Calculated properties

The La$_{\mathrm{Hf}}$ defect in ordered Hf$_{0.5}$Zr$_{0.5}$O$_{2}$ (Pc) (polar orthorhombic phase, Hf and Zr in alternate (001) planes, charge 0, spin 1/2, about C1 symmetry, nucleus: O with 1 Hf at 2.02 Å, 1 Zr at 2.15 Å, 1 O at 2.28 Å and 1 La at 2.51 Å, 2.28 Å from the atom with the most spin) was studied in DFT-HSE06 (remark: a lower, rearranged state exists; the defect's images may have set the spin's place), where its isotropic ¹⁷O hyperfine constant A$_{iso}$ equals -48.1 MHz, its axial component of the ¹⁷O hyperfine tensor, (A∥ − A$_{iso}$)/2 equals -63.2 MHz, its nuclear quadrupole coupling constant of ¹⁷O equals -6.33 MHz, its EFG asymmetry parameter η equals 0.50, its ∫(ρ↑ − ρ↓) dV over the atom's Voronoi cell equals 0.391 electrons and its PAW-sphere s spin population of the atom equals 0.009 electrons.
Within DFT-HSE06, the Sn$_{\mathrm{Si}}$–B$_{\mathrm{Si}}$ pair in α-quartz SiO$_{2}$ (charge 0, spin 1/2, about C1 symmetry, nucleus: O with 2 Si at 1.60 to 1.61 Å, 4.34 Å from the atom with the most spin) is found to have an isotropic ¹⁷O hyperfine constant A$_{iso}$ of -0.97 MHz, an axial component of the ¹⁷O hyperfine tensor, (A∥ − A$_{iso}$)/2 of -3.11 MHz, a nuclear quadrupole coupling constant of ¹⁷O of -5.66 MHz, an EFG asymmetry parameter η of 0.21, a ∫(ρ↑ − ρ↓) dV over the atom's Voronoi cell of 0.016 electrons and a PAW-sphere p spin population of the atom of 0.014 electrons.
Within r2SCAN on HSE06 geometries, Cu on Ti's site in tetragonal SrTiO3 (I4/mcm) (charge -2, spin 1/2, about C1 symmetry, nucleus: O with 1 Ti at 1.80 Å, 1 Cu at 2.07 Å and 4 Sr at 2.60 to 2.87 Å, 2.07 Å from the atom with the most spin) (remark: some of the distortion may be the host's own; in a test radical the isotropic part was over 25% off the all-electron value) is found to have an isotropic ¹⁷O hyperfine constant A$_{iso}$ of -21.8 MHz and an axial component of the ¹⁷O hyperfine tensor, (A∥ − A$_{iso}$)/2 of -5.87 MHz.
Within PBEsol on HSE06 geometries, the P$_{\mathrm{O}}$ defect in monoclinic HfO$_{2}$ (charge 0, spin 1/2, on the O site with 3 Hf at a mean 2.08 Å, about C1 symmetry, nucleus: O with 3 Hf at 2.06 to 2.15 Å, 3.12 Å from the atom with the most spin) (remark: this charge is never the stable one) is found to have an isotropic ¹⁷O hyperfine constant A$_{iso}$ of -7.43 MHz, an axial component of the ¹⁷O hyperfine tensor, (A∥ − A$_{iso}$)/2 of -3.19 MHz, a nuclear quadrupole coupling constant of ¹⁷O of -0.64 MHz and a ∫(ρ↑ − ρ↓) dV over the atom's Voronoi cell of 0.029 electrons.
Within DFT-HSE06, the O$_{\mathrm{i}}$–O$_{\mathrm{i}}$ pair in α-Al$_{2}$O$_{3}$ (R$\bar{3}$c) (charge -1, spin 1/2, about C1 symmetry, nucleus: O with 3 Al at 1.80 to 1.86 Å, 2.19 Å from the atom with the most spin) (remark: this charge is never the stable one) is found to have an isotropic ¹⁷O hyperfine constant A$_{iso}$ of -14.7 MHz, an axial component of the ¹⁷O hyperfine tensor, (A∥ − A$_{iso}$)/2 of -9.71 MHz, a nuclear quadrupole coupling constant of ¹⁷O of 3.94 MHz, an EFG asymmetry parameter η of 0.44, a ∫(ρ↑ − ρ↓) dV over the atom's Voronoi cell of 0.051 electrons and a PAW-sphere s spin population of the atom of 0.002 electrons.
The F$_{\mathrm{i}}$–Si$_{\mathrm{Ga}}$ pair in InGaZnO$_{4}$ (P2/m) (Ga and Zn ordered in rows, charge +1, spin 1/2, about C1 symmetry, nucleus: O with 1 Ga at 1.82 Å and 1 Zn at 2.00 Å, with the most spin) was studied in DD-PBE0 on HSE06 geometries (remark: a lower, rearranged state exists), where its isotropic ¹⁷O hyperfine constant A$_{iso}$ equals -42.3 MHz, its axial component of the ¹⁷O hyperfine tensor, (A∥ − A$_{iso}$)/2 equals -101 MHz, its nuclear quadrupole coupling constant of ¹⁷O equals -9.70 MHz and its ∫(ρ↑ − ρ↓) dV over the atom's Voronoi cell equals 0.623 electrons.
The Li$_{\mathrm{In}}$ defect in bixbyite In$_{2}$O$_{3}$ (Ia$\bar{3}$) (charge -1, spin 1/2, on the In site with 6 O at a mean 2.19 Å, about C1 symmetry, nucleus: O with 1 Li at 2.09 Å and 3 In at 2.15 to 2.18 Å, 2.92 Å from the atom with the most spin) was studied in r2SCAN on HSE06 geometries (remark: this charge is never the stable one; in a test radical the isotropic part was over 25% off the all-electron value), where its isotropic ¹⁷O hyperfine constant A$_{iso}$ equals -8.36 MHz and its axial component of the ¹⁷O hyperfine tensor, (A∥ − A$_{iso}$)/2 equals -9.71 MHz.
Within PBEsol on HSE06 geometries, interstitial C in monoclinic ZrO2 (P21/c) (charge +1, spin 1/2, about C1 symmetry, nucleus: O with 4 Zr at 2.10 to 2.26 Å, 2.57 Å from the atom with the most spin) (remark: this charge is never the stable one) is found to have an isotropic ¹⁷O hyperfine constant A$_{iso}$ of -14.2 MHz, an axial component of the ¹⁷O hyperfine tensor, (A∥ − A$_{iso}$)/2 of -2.85 MHz, a nuclear quadrupole coupling constant of ¹⁷O of -0.89 MHz and a ∫(ρ↑ − ρ↓) dV over the atom's Voronoi cell of 0.020 electrons.
Within r2SCAN on HSE06 geometries, the Cu$_{\mathrm{Ti}}$ defect in anatase TiO$_{2}$ (charge +2, spin 5/2, about Cs symmetry, nucleus: O with 2 Ti at 1.92 to 1.95 Å and 1 Cu at 1.98 Å, 1.98 Å from the atom with the most spin, mean of 2 alike) (remark: a lower, rearranged state exists; in a test radical the isotropic part was over 25% off the all-electron value) is found to have an isotropic ¹⁷O hyperfine constant A$_{iso}$ of -15.1 MHz and an axial component of the ¹⁷O hyperfine tensor, (A∥ − A$_{iso}$)/2 of -4.70 MHz.
Ni on Ga's site in β-Ga2O3 (C2/m) (charge 0, spin 1/2, on the Ga site with 6 O at a mean 2.00 Å, about C1 symmetry, nucleus: O with 2 Ga at 1.81 to 1.90 Å and 1 Ni at 2.03 Å, 2.03 Å from the atom with the most spin) was studied in DFT-HSE06, where its isotropic ¹⁷O hyperfine constant A$_{iso}$ equals -65.1 MHz, its axial component of the ¹⁷O hyperfine tensor, (A∥ − A$_{iso}$)/2 equals -16.0 MHz, its nuclear quadrupole coupling constant of ¹⁷O equals 5.15 MHz, its EFG asymmetry parameter η equals 0.54, its ∫(ρ↑ − ρ↓) dV over the atom's Voronoi cell equals 0.092 electrons and its PAW-sphere s spin population of the atom equals 0.008 electrons.
Within r2SCAN on HSE06 geometries, the H$_{\mathrm{i}}$–F$_{\mathrm{O}}$ pair in Si$_{2}$N$_{2}$O (Cmc2$_{1}$) (charge -1, spin 1/2, about Cs symmetry, nucleus: O with 2 Si at 1.62 Å, 3.32 Å from the atom with the most spin) (remark: this charge is never the stable one; in a test radical the isotropic part was over 25% off the all-electron value) is found to have an isotropic ¹⁷O hyperfine constant A$_{iso}$ of -6.86 MHz and an axial component of the ¹⁷O hyperfine tensor, (A∥ − A$_{iso}$)/2 of -2.15 MHz.